Computed values

With PBEsol, we obtain for tetragonal PtCu$_{2}$W [P4/mmm] (remark: doubtful) a density of 15.51 g/cm³.
Calculations on alpha-calcium (pressure: 2 GPa) with PBEsol yield a cell parameter a of 5.282 Å, a density of 1.806 g/cm³, a ⟨d$_{NN}$⟩ of 3.735 Å, a minimum first-shell distance around Ca of 3.735 Å, a longest Ca bond length in the first coordination shell of 3.735 Å and a volumetric strain of -9.167 %. In the lab, Ca (Fm-3m) at ambient pressure shows a = 5.58 Å. In the lab, Ca (α, Fm-3m) at ambient pressure shows a density of 1.55 g/cm³ (300 K).
With PBEsol+D3, we obtain for GaBP2 [P3m1] a volume per atom of 15.6 Å^3/atom.
Calculations on trigonal VZr$_{2}$N$_{3}$ [P$\bar{3}$m1] with r2SCAN (remark: doubtful) yield a formation enthalpy of -1.62 eV per atom.